Calculated properties

α-cristobalite SiO2(101) with 4.9 single Si-OH groups per nm², reaction O-Mo(NtBu)2(NMe2)* + H → O-Mo(NtBu)2(NMeCH2)* + H2 (hydrogen abstraction by a radical; following O-H* + Mo(NtBu)2(NMe2)2 → O-Mo(NtBu)2(NMe2)* + HNMe2; the grafted Mo is bonded to one O of the surface), surface cell area 1.63 nm²
functional: rev-vdW-DF2//r²SCAN+rVV10
remark: not checked against measurements
reactant adsorption energy (negative if bound): -0.09 eV
energy of the separated products relative to the separated reactants: -0.93 eV
product-complex energy relative to the separated reactants (products adsorbed, not yet desorbed): -0.99 eV
E_des (product): 0.05 eV

diamond cubic Si (Fd-3m), S on Si's site next to interstitial H, charge +1, C3v symmetry, local vibrational mode: the 2nd highest of 2, a bend or wag of H across its bond to Si, 2-fold degenerate
functional: PBEsol at r²SCAN's lattice
harmonic frequency calculated in the 64-atom host supercell with one k-point: 755 cm-1

Mo(110) (clean surface), reaction PhPO3H2 → C6H6O3P* + H* (by O-H scission; PhPO3H2 = phenylphosphonic acid), lateral cell area 1.12 nm², under 10 Pa of gas
functional: transition-state theory on r²SCAN+rVV10
remark: this method missed its lab check on sticking probabilities
log10(r_net / s⁻¹) per site at 150 °C, competing reactions neglected: 4.3
log10(r_net / s⁻¹) per site at 250 °C, competing reactions neglected: 4.3
log10(r_net / s⁻¹) per site at 350 °C, competing reactions neglected: 4.2
log10(r_net / s⁻¹) per site at 450 °C, competing reactions neglected: 4.2

N(CH3)3/Pt(111) adsorption system
functional: rev-vdW-DF2
ΔE_ZPE,ads: 0.06 eV
net Bader charge of the adsorbate: 0.28 e
work function shift on adsorption at 1 adsorbate per 1.29 nm²: -1.16 eV
highest-frequency harmonic mode of the adsorbate: 3009 cm-1

dicobalt hexacarbonyl tert-butylacetylene adsorbed on bare bixbyite Y2O3(111), coverage 0.52 × 10¹⁴ cm⁻², molecular state
functional: r²SCAN+rVV10
substrate deformation energy E_def,sub: 1.53 eV
ΔE_def of the adsorbate: 2.07 eV
E_int between the deformed adsorbate and surface: -6.51 eV
ΔEc,nl on adsorption (nonlocal dispersion term): -0.97 eV

Rh(CH3C(O)CC(CH3)O) adspecies on (110)-oriented RhAl ending in a mixed Al/Rh layer
functional: r²SCAN+rVV10//rev-vdW-DF2
remark: the same calculation in rev-vdW-DF2 missed its lab check
formation energy w.r.t. Rh(s) + CH4(g) + H2O(g) + H2(g): 5.92 eV

aqueous GeH3-SnH3 + HF reaction (Ge–Sn cleavage, GeSn cluster model), 3 additional explicit water molecules, 1 M etchant, direct pathway without adduct formation
functional: PBE0-D3(BJ)/SMD//B3LYP-D4
remark: this method missed its lab check
Gibbs energy of activation at 25 °C taken as the largest increase from the reactants or any preceding minimum: 141.7 kJ mol⁻¹
lg(k/s⁻¹) per bond from Eyring theory at 25 °C and c(etchant) = 1 mol/L: -12.0

adsorbate-free Ru(0001) surface, ordered monolayer of the phosphonic acid C6H7O3P (R-PO(OH)2 → RPO3* + H2, R = phenyl), 4.54 molecules/nm², 2 per cell
functional: BEEF-vdW on rev-vdW-DF2 geometries
remark: not checked against measurements
grafting energy per molecule from the vapour onto the ungrafted surface (favourable when negative): -1.56 eV
work function Φ of the uncoated substrate: 5.23 eV